Calculated properties

RhAl (CsCl prototype), Σ5 (310)[001] symmetric tilt GB, Ni on Rh site, substituting for Rh 2.1 Å from the boundary plane, one solute atom per 0.84 nm² by DFT (r2SCAN) (remark: not checked against measurements) -> segregation energy relative to a substitutional site in bulk RhAl (negative = favorable segregation) -0.18 eV